First-principles data

Q: What does PBEsol give for B5PAs3Sb [R3m]?
A: The volume per atom is 14.0 A^3/atom.